| formula | space group | theory | remark | elastic stiffness constant C33 [GPa] | Poisson's ratio ν_H in the Hill approximation | polycrystalline longitudinal sound velocity [km/s] |
|---|---|---|---|---|---|---|
| Zn2HfSiO6 | R3 | HSE06 | doubtful: two programs disagree under PBEsol | 296.8 | 0.287 | 7.241 |